First-principles data

With r²SCAN + T-matrix and Boltzmann transport, we obtain for N on Ge's site in zinc-blende GeSi (space group F-43m) (ordered model, charge -1, N relaxed off the site, no free-carrier scattering, 1e20 defects/cm³) (remark: this method missed its lab check on dopants that give free carriers; the real, disordered material conducts heat much less well; its structure depends on the supercell's size) a phonon thermal conductivity at room temperature with the defect's mass mismatch but unchanged force constants of 85.3 W/(m·K) and a lattice thermal conductivity κ_L at room temperature including only the force-constant perturbation of the defect of 30.7 W/(m·K).